Simulation summary

Compound & System & Method & Remark & net Pt growth per cycle at 100 °C [atoms/nm²] & net Pt growth per cycle at 400 °C [atoms/nm²] \\
\hline
thermal ALD of Pt on Pt(111) from Pt(CH3)3Cp, then CH3CH2I, then H2 & doses: 10 Pa for 2 s then 100 Pa for 10 s then 100 Pa for 10 s, with 5 s purges & a mean-field microkinetic model on optB88-vdW//rev-vdW-DF2 (worse than guessing on published processes) & this model missed its lab check; the precursor already loosens a ligand as it lands; the model has no sink for the precursor's carbon, so any that stays limits growth; self-limited growth, with solid C favoured & 0.65 & 1.2 \\